Calculated properties

When Sb-doped β-Ga₂O₃ (C2/m, 4.17% of Ga sites substituted, 1.6×10²¹ cm⁻³) (periodic array of neutral dopants, site beside 6 O, at the undoped r2SCAN lattice, site symmetry m, no spin-orbit coupling) is calculated with LAK on r²SCAN geometries (remark: not checked against measurements; another form is close in energy, and other methods may prefer it), the calculated mean energy of the Sb s level in the gap (above the valence band edge) is 2.50 eV, the calculated bottom of the Sb s level in the gap (above the valence band edge) is 2.25 eV, the calculated top of the Sb s level in the gap (above the valence band edge) is 2.59 eV, the filling of the Sb s level in the gap is 100 % and the share on Sb of the Sb s level in the gap is 36 %.

We ran TASK on r²SCAN geometries on InGaZnO4 (R3m) with Sb on 25% of the In sites (3.1×10²¹ cm⁻³) (crystal with Ga and Zn in separate layers, periodic array of neutral dopants, at the undoped r2SCAN lattice, no spin-orbit coupling) (remark: not checked against measurements) and found that its calculated mean energy of the Sb s level in the gap (above the valence band edge) is 1.74 eV, its calculated bottom of the Sb s level in the gap (above the valence band edge) is 1.03 eV, its calculated top of the Sb s level in the gap (above the valence band edge) is 1.98 eV, its filling of the Sb s level in the gap is 100 % and its share on Sb of the Sb s level in the gap is 33 %.

When InGaZnO4 (R3m) with Sb on 6.25% of the Ga sites (7.7×10²⁰ cm⁻³) (crystal with Ga and Zn in separate layers, periodic array of neutral dopants, at the undoped r2SCAN lattice, no spin-orbit coupling) is calculated with LAK on r²SCAN geometries (remark: not checked against measurements), the calculated mean energy of the Sb s level in the gap (above the valence band edge) is 1.73 eV, the calculated bottom of the Sb s level in the gap (above the valence band edge) is 1.64 eV, the calculated top of the Sb s level in the gap (above the valence band edge) is 1.78 eV, the filling of the Sb s level in the gap is 100 % and the share on Sb of the Sb s level in the gap is 31 %.

We ran HSE06 on r²SCAN geometries on antimony-doped R3m InGaZnO₄ with a dopant concentration of 3.1×10²¹ cm⁻³ (25% of the zinc sites) (crystal with Ga and Zn in separate layers, periodic array of neutral dopants, at the undoped r2SCAN lattice, site symmetry m, no spin-orbit coupling) (remark: not checked against measurements; the valence band edge is ill-defined) and found that its calculated mean energy of the Sb s level in the gap (above the valence band edge) is 1.72 eV, its calculated bottom of the Sb s level in the gap (above the valence band edge) is 1.27 eV, its calculated top of the Sb s level in the gap (above the valence band edge) is 1.92 eV, its filling of the Sb s level in the gap is 100 % and its share on Sb of the Sb s level in the gap is 32 %.

We ran TASK on r²SCAN geometries on antimony-doped R3m InGaZnO₄ with a dopant concentration of 3.1×10²¹ cm⁻³ (25% of the gallium sites) (crystal with Ga and Zn in separate layers, periodic array of neutral dopants, at the undoped r2SCAN lattice, no spin-orbit coupling) (remark: not checked against measurements) and found that its calculated mean energy of the Sb s level in the gap (above the valence band edge) is 1.73 eV, its calculated bottom of the Sb s level in the gap (above the valence band edge) is 0.920 eV, its calculated top of the Sb s level in the gap (above the valence band edge) is 1.98 eV, its filling of the Sb s level in the gap is 100 % and its share on Sb of the Sb s level in the gap is 32 %.